Simulation summary

* Cd3 Pb1 Se2 Sn1 Te3 (space group C2): HSE06 (remark: doubtful: it includes the strain energy of another functional's geometry) ΔE<sub>mix</sub> vs. Imm2 Pb<sub>4</sub>SnSe<sub>2</sub>Te<sub>3</sub> and Imm2 Cd<sub>4</sub>SnSe<sub>2</sub>Te<sub>3</sub> 7.972 meV/atom
* Cd5Pb3Sn2Se4Te6 (space group C2): PBEsol (remark: doubtful: the cell and its end members may not have kept one structure) ΔE<sub>mix</sub> vs. Imm2 Pb<sub>4</sub>SnSe<sub>2</sub>Te<sub>3</sub> and Imm2 Cd<sub>4</sub>SnSe<sub>2</sub>Te<sub>3</sub> 23.51 meV/atom
* Cd3 Pb5 Se4 Sn2 Te6 (space group C2): PET-OMAD-S (machine-learned potential) (remark: doubtful: the cell and its end members may not have kept one structure) ΔE<sub>mix</sub> vs. Imm2 Pb<sub>4</sub>SnSe<sub>2</sub>Te<sub>3</sub> and Imm2 Cd<sub>4</sub>SnSe<sub>2</sub>Te<sub>3</sub> 12.98 meV/atom